Computed values

HSE06 + transition-state theory with r2SCAN prefactors run on amorphous InGaZnO4 containing an H_i defect, sample #4, 168 atoms (remark: a learned potential made the glass; the activation energy is too high, to judge by measurements; the highest saddle's energy is only estimated) finished: log10(D [cm²/s]) (q = +1, T = 100 °C) = -20.0, log10(D [cm²/s]) (q = +1, T = 200 °C) = -15.8, log10(D [cm²/s]) (q = +1, T = 300 °C) = -13.1, log10(D [cm²/s]) (q = +1, T = 400 °C) = -11.2